compound; case; theory; remark; result
reaction Al(CH3CH(CH2)CH3)2(acac)* → Al(CH3CH(CH2)CH3)(acac)* + CH3CH(CH2)CH3* on Al-terminated NiAl(100); acac: acetylacetonate; optB88-vdW//rev-vdW-DF2; the same calculation in rev-vdW-DF2 missed its lab check; "activation barrier from the adsorbed reactant 0.47 eV; energy of the transition state relative to the gas-phase reactant -3.15 eV"
decomposition of surface-bound Zr(CH3)2 to surface-bound Zr(CH2)(CH3) and H on Si-terminated ZrSi2(021) (c < a < b); -; RPBE//rev-vdW-DF2; -; activation barrier from the adsorbed reactant 0.86 eV
CH3OH* → CH3O* + H* on Ru(10-15) at a p-cymene precoverage of 0.6 nm⁻²; 1.69 nm² cell, cymene: p-cymene; r²SCAN+rVV10//rev-vdW-DF2; "the same calculation in rev-vdW-DF2 missed its lab check on clean surfaces' barriers; the search may have missed a lower arrangement of the layer"; "activation barrier from the adsorbed reactant 0.60 eV; reverse activation barrier from the separately adsorbed products 1.71 eV"
the reaction Al(CH3CH(CH2)CH3)(N(CH3)2)* → Al(N(CH3)2)* + CH3CH(CH2)CH3* on Al-terminated D023-ZrAl3(110); -; rev-vdW-DF2; this method missed its lab check; activation barrier from the adsorbed reactant 0.83 eV
the reaction AlCl3* → AlCl2* + Cl* on Al-terminated θ-CuAl2(001) precovered with 2.2 acac per nm²; 1.83 nm² cell, acac: acetylacetonate; RPBE//rev-vdW-DF2; "the surface itself rearranges; the layer rearranges into a lower form than its reference; the saddle has no imaginary mode on a rigid slab; counts from the reactant's rearranged layer; the top may be too high, as its layer is in a higher form than the reactant's"; activation barrier from the adsorbed reactant 0.54 eV
reaction Co(tmeda)Cl2* → Co(tmeda)Cl* + Cl* on Si-terminated CoSi2(111) precovered with 8.1 Cl per nm²; 1.49 nm² cell, tmeda: tetramethylethylenediamine; optB88-vdW//rev-vdW-DF2; "the same calculation in rev-vdW-DF2 missed its lab check on clean surfaces' barriers; the surface itself rearranges; the barrier may be far too high, as the path may not begin at the reactant's lowest pose; only an estimate, as no saddle converged"; activation barrier from the adsorbed reactant 1.98 eV
reaction Mo(CH2CHCH2)Cp(CO)2* → Mo(cyclo[CCHCHCHCH])(CH2CHCH2)(CO)2* + H* on Mo(321) precovered with 10.8 O per nm²; in-plane cell area 1.67 nm²; r²SCAN+rVV10//rev-vdW-DF2; "the same calculation in rev-vdW-DF2 missed its lab check on clean surfaces' barriers; an adsorbed state may be short-lived; it may split as it lands; the barrier may be far too high, as the path may not begin at the reactant's lowest pose"; activation barrier from the adsorbed reactant 0.84 eV
reaction Cu(Me-amd)* → Cu(CH3NC(CH3)NCH2)* + H* on Al/Cu-terminated η2-CuAl(001) (axes b < c < a); Me-amd: N,N'-dimethylacetamidinate; RPBE//rev-vdW-DF2; the barrier may be too low, as DFT didn't follow the whole path; "activation barrier from the adsorbed reactant 1.39 eV; energy of the transition state relative to the gas-phase reactant -1.69 eV"
splitting of surface-bound SiHCl3 into adsorbed SiCl3 and one hydrogen adatom on the silicon-terminated (112) face of tetragonal MoSi2 precovered with 19.4 molybdenum atoms per square nanometer; in-plane cell area 1.24 nm²; rev-vdW-DF2; "this method missed its lab check on clean surfaces' barriers; an adsorbed state may be short-lived; it may split as it lands; the path may rise further; only an estimate, as no saddle converged; further bonds break past the saddle"; activation barrier from the adsorbed reactant 0.28 eV
reaction CH4* → CH3* + H* on Si-terminated PtSi(011) (axes b < a < c) precovered with 3.8 CH3 per nm²; in-plane cell area 1.58 nm²; r²SCAN+rVV10//rev-vdW-DF2; the same calculation in rev-vdW-DF2 missed its lab check on clean surfaces' barriers; "activation barrier from the adsorbed reactant 1.34 eV; reverse activation barrier from the separately adsorbed products 2.58 eV; energy of the transition state relative to the gas-phase reactant 1.16 eV; energy of the transition state less that on the clean surface, both relative to the gas 0.18 eV"
the reaction SiF3N(CH3)2* → N(CH3)2* + SiF3* on Ni/Si-terminated NiSi(010) (axes b < a < c); -; optB88-vdW//rev-vdW-DF2; the same calculation in rev-vdW-DF2 missed its lab check; "activation barrier from the adsorbed reactant 0.26 eV; energy of the transition state relative to the gas-phase reactant -0.37 eV"
the reaction OH* → H* + O* on Al/Rh-terminated RhAl(110) precovered with 8.9 O per nm²; 1.01 nm² cell; RPBE//rev-vdW-DF2; "the surface itself rearranges; the barrier may be too high, as the path starts above the reactants' lowest state; the layer rearranges into a higher form than its reference, and a lower one may exist; may include a further rebuilding of the surface"; activation barrier from the adsorbed reactant 1.78 eV
Si3H8(a) → SiH3SiH2SiH2(a) + H(a) on Ti5Si3(0001)-Si/Ti; -; RPBE//rev-vdW-DF2; "the program warned about an electronic state; it probably has a faster way to split"; "activation barrier from the adsorbed reactant 0.47 eV; energy of the transition state relative to the gas-phase reactant -1.00 eV"
WCl5* → WCl4* + Cl* on the Si-terminated tetragonal WSi2(112) surface with 4.8 CH3/nm² preadsorbed; in-plane cell area 1.24 nm²; rev-vdW-DF2; "this method missed its lab check on clean surfaces' barriers; an adsorbed state may be short-lived; the surface itself rearranges; the layer rearranges into a higher form than its reference, and a lower one may exist; getting through the layer probably has a higher barrier"; activation barrier from the adsorbed reactant 0.81 eV
the reaction Ru(chd)* → Ru* + chd* on Al/Ru-terminated RuAl(110); chd: 1,3-cyclohexadiene; r²SCAN+rVV10//rev-vdW-DF2; "the same calculation in rev-vdW-DF2 missed its lab check; the slab's lower magnetic state isn't used"; activation barrier from the adsorbed reactant 0.98 eV
scission of surface-bound CH3C into surface-bound CH3 and a carbon adatom on the Al termination of Ni2Al3(10-11); -; RPBE//rev-vdW-DF2; -; activation barrier from the adsorbed reactant 1.77 eV
SiH4* → SiH3* + H* reaction on CO-precovered (6.2 CO/nm²) RuSi(110) of CsCl type with Ru/Si termination; in-plane cell area 0.97 nm²; r²SCAN+rVV10//rev-vdW-DF2; "the same calculation in rev-vdW-DF2 missed its lab check on clean surfaces' barriers; it may split as it lands"; activation barrier from the adsorbed reactant 0.71 eV
elementary step Hf(NH3)I4* → HfI4* + NH3* on HfN(100) with mixed Hf/N termination; -; r²SCAN+rVV10//rev-vdW-DF2; "the same calculation in rev-vdW-DF2 missed its lab check; only an estimate, as no saddle converged"; activation barrier from the adsorbed reactant 1.00 eV
the reaction Si2H6* → SiH3SiH2* + H* on Si-terminated NiSi2(111) precovered with 5.2 CH2CHCH2 per nm²; 1.15 nm² cell; r²SCAN+rVV10//rev-vdW-DF2; "the same calculation in rev-vdW-DF2 missed its lab check on clean surfaces' barriers; the surface itself rearranges; the layer rearranges into a lower form than its reference; the layer has a lower arrangement that the search missed; counts from the reactant's rearranged layer; the search may have missed a lower arrangement of the layer"; activation barrier from the adsorbed reactant 1.54 eV
reaction CH3CH(CH3)CH3* → CH3CH(CH2)CH3* + H* on Al-terminated γ-TiAl(110) precovered with 4.4 Al(CH3) per nm²; in-plane cell area 1.37 nm²; optB88-vdW//rev-vdW-DF2; the same calculation in rev-vdW-DF2 missed its lab check on clean surfaces' barriers; "activation barrier from the adsorbed reactant 1.80 eV; reverse activation barrier from the separately adsorbed products 0.94 eV; energy of the transition state relative to the gas-phase reactant 1.32 eV; energy of the transition state less that on the clean surface, both relative to the gas 0.11 eV"
reaction TiCpCl3* → TiCpCl2* + Cl* on Al-terminated Al3Ti(110) precovered with 2.9 CH3CH(CH2)CH3 per nm²; in-plane cell area 1.4 nm²; optB88-vdW//rev-vdW-DF2; "the same calculation in rev-vdW-DF2 missed its lab check on clean surfaces' barriers; the program warned about an electronic state; the layer rearranges into a higher form than its reference, and a lower one may exist; the search may have missed a lower arrangement of the layer"; activation barrier from the adsorbed reactant 0.49 eV
dissociation of adsorbed CH3OH into adsorbed CH2OH and H on the Ir(211) surface precovered with 1.6 MeCp ligands per nm²; in-plane cell area 1.82 nm²; rev-vdW-DF2; this method missed its lab check on clean surfaces' barriers; "activation barrier from the adsorbed reactant 0.60 eV; reverse activation barrier from the separately adsorbed products 1.27 eV"
the reaction AlCl3* → AlCl2* + Cl* on Al/Sc-terminated Al3Sc(111) precovered with 4.3 N(CH3)2 per nm²; 1.16 nm² cell; optB88-vdW//rev-vdW-DF2; "the same calculation in rev-vdW-DF2 missed its lab check on clean surfaces' barriers; the layer rearranges into a higher form than its reference, and a lower one may exist; the saddle has no imaginary mode on a rigid slab; the surface itself rearranges"; activation barrier from the adsorbed reactant 0.33 eV
*Rh(CO) → *Rh + *CO on Rh(100); -; rev-vdW-DF2; this method missed its lab check; activation barrier from the adsorbed reactant 0.23 eV